Calculated properties

MACE-MPA-0 (machine-learned potential) gives ordered LiGaS0.5Te1.5 in C2, monoclinic a ΔH_f of -0.73 eV atom⁻¹.
RPA@r²SCAN predicts that BAsO4 in F-43m, cubic has a ΔH_f of -1.68 eV atom⁻¹.
PBEsol predicts that ordered In0.5Al0.5P0.75Sb0.25 in Cm, monoclinic has a ΔH_f of -0.28 eV atom⁻¹.
HSE06 gives MgSc4Zr in P4/mmm, tetragonal (remark: doubtful: it includes the strain energy of another functional's geometry) a ΔH_f of 0.02 eV atom⁻¹.
HSE06 predicts that BaSrLaHfO6 in Cm, monoclinic has a ΔH_f of -2.95 eV atom⁻¹.
LDA gives InLaPt2Al2 in P-3m1, trigonal a ΔH_f of -0.85 eV atom⁻¹.
PET-MAD-S 1.6+D3(BJ) (machine-learned potential) gives ordered GaTe0.125Se0.875 in P3m1, trigonal a ΔH_f of -0.65 eV atom⁻¹.
r2SCAN gives Zr4C3N in Cmmm, orthorhombic a ΔH_f of -1.33 eV atom⁻¹.
N12 predicts that BaHCl2 in P2/m, monoclinic has a ΔH_f of -1.87 eV atom⁻¹.
HSE06 predicts that Rb2PdF3Br in Amm2, orthorhombic (remark: doubtful: it includes the strain energy of another functional's geometry) has a ΔH_f of -2.07 eV atom⁻¹.
HSE06 predicts that Hf2NbGa in P4/mmm, tetragonal has a ΔH_f of -0.25 eV atom⁻¹.
HSE06 gives Zr2TaC3 in P-3m1, trigonal a ΔH_f of -0.96 eV atom⁻¹.
r²SCAN+D3(BJ) predicts that CsGaSbH in P3m1, trigonal (remark: doubtful: it includes the strain energy of another functional's geometry) has a ΔH_f of -0.42 eV atom⁻¹.
HSE06 predicts that RbCs2TeH in P4/mmm, tetragonal has a ΔH_f of -0.73 eV atom⁻¹.
PET-OMat-S (machine-learned potential) predicts that AuAg2Sn in P3m1, trigonal has a ΔH_f of 0.03 eV atom⁻¹.
HSE06 gives NbMoTe4 in P-6m2, hexagonal (remark: doubtful: it includes the strain energy of another functional's geometry) a ΔH_f of -0.43 eV atom⁻¹.